Simulation summary

Calculations on YSc2N3 (P-3m1) with r²SCAN's bands fitted to HSE06's (with spin-orbit coupling) yield an input bandgap (HSE06+SOC) of 0.91 eV. Calculations on Ag2ZnGeTe4 (I-4) (temperature: 600, bands: hse06, carriers: holes, doping: 19) with r²SCAN's bands fitted to HSE06's (with spin-orbit coupling) yield an input bandgap (HSE06+SOC) of 0.68 eV. With r²SCAN's bands fitted to HSE06's (with spin-orbit coupling), we obtain for Cu4HfSe4 (I-42m) an input bandgap (HSE06+SOC) of 2.43 eV. With r²SCAN's bands fitted to HSE06's (with spin-orbit coupling), we obtain for Zn2SiSe4 (I-4) (temperature: 600, bands: hse06, carriers: holes, doping: 19) an input bandgap (HSE06+SOC) of 2.69 eV. With r²SCAN's bands fitted to HSE06's (with spin-orbit coupling), we obtain for K2WO4 (C2/m) an input bandgap (HSE06+SOC) of 6.20 eV. With r²SCAN's bands fitted to HSE06's (with spin-orbit coupling), we obtain for AlSiS (R-3m) an input bandgap (HSE06+SOC) of 1.47 eV. With r²SCAN's bands fitted to HSE06's (with spin-orbit coupling), we obtain for KNaTe (Pnma) an input bandgap (HSE06+SOC) of 2.59 eV. Calculations on ZnBeTe2 (I-42d) (temperature: 600, bands: hse06, carriers: electrons, doping: 19) with r²SCAN's bands fitted to HSE06's (with spin-orbit coupling) yield an input bandgap (HSE06+SOC) of 2.47 eV.